| Formula | Symmetry | Case | Functional | Remark | Substitution energy [eV] |
|---|---|---|---|---|---|
| tetragonal cadmium chromium selenide | I41/amd | titanium incorporated on the chromium sublattice (TiCr), on 1 of 8 sublattice sites | PBEsol | - | -1.3 |
| monoclinic GaInSSe | Cm | antimony incorporated on the sulfur sublattice (SbS), on 1 of 9 sublattice sites | PBE+D3(BJ) | doubtful | 2.1 |
| tetragonal HgK2O2 | I4/mmm | antimony incorporated on the mercury sublattice (SbHg), on 1 of 5 sublattice sites | PET-OMat-S (machine-learned potential) | - | -0.7 |
| calcite-type ScBO3 | R-3c | Zn substituting for B, 1 in 8 | vdW-DF-C09 | doubtful: it includes the strain energy of another functional's geometry | 5.8 |
| HfZrS2Se2 | P-3m1 | Cl substituting for Se, 1 in 8 | vdW-DF | doubtful: it includes the strain energy of another functional's geometry | -0.4 |
| rhombohedral SnSi3Ge4 | R3m | indium incorporated on the tin sublattice (InSn), on 1 of 4 sublattice sites | PET-OMAD-S (machine-learned potential) | - | 0.3 |
| InGaSe2 | P-3m1 | Zn substituting for Ga, under -1.2% of biaxial strain in the (0001) plane, 1 in 8 | MACE-MPA-0+D3(BJ) (machine-learned potential) | - | 0.6 |
| SnSi7 | P-43m | P substituting for Si (next to 4 Si), 1 in 28 | revTPSS | doubtful: it includes the strain energy of another functional's geometry | 0.4 |